| formula | space group | system | method | compression modulus [GPa] |
|---|---|---|---|---|
| intermetallic CaSc$_2$Ni | P4/mmm | - | MACE-MPA-0 (machine-learned potential) | 49 |
| gold lead antimonide (AuPbSb) | F$\bar{4}$3m | on the lattice of AuSnSb | DFT (PBEsol) | 93 |
| intermetallic Ta$_2$CrCo | P4/mmm | - | HISS | 248 |
| Ta4V5 | I4/mmm | on the lattice of Ta4Nb5 | PET-OMAD-S (machine-learned potential) | 108 |
| intermetallic Nb$_{10}$Sn$_7$ | P$\bar{3}$1m | on the lattice of Nb10Pb7 | PET-OMat-S (machine-learned potential) | 76 |
| intermetallic V$_5$MoFe$_4$ | P4/mmm | - | DFT (PBEsol) | 234 |
| Ti2ZnN | P63/mmc | - | DFT (r2SCAN) | 151 |
| BaAg$_2$SiS$_3$Se | P1 | - | MACE-MPA-0 (machine-learned potential) | 37 |
| Mo$_2$Ti$_2$S$_3$Te$_5$ | P3m1 | - | rVV10 | 40 |
| Zr3MnAl3Si2 | P-62m | - | DFT (r2SCAN) | 136 |
| intermetallic Mn$_5$Au | P$\bar{6}$2m | - | SevenNet-l3i5 (machine-learned potential) | 30 |
| intermetallic Sc$_4$RuIr | I422 | at 4 GPa | DFT (PBEsol) | 123 |
| intermetallic NbMn$_2$Ga | Fm$\bar{3}$m | - | MACE-MPA-0 (machine-learned potential) | 173 |
| cobalt tungsten antimonide (CoWSb$_2$) | P6$_3$/mmc | - | hybrid DFT (HSE06) | 161 |
| MgRh4Al3 | I4/mmm | - | PET-MAD-S 1.6 (machine-learned potential) | 169 |
| LuGa2Al2 | I4/mmm | - | DFT (r2SCAN) | 86 |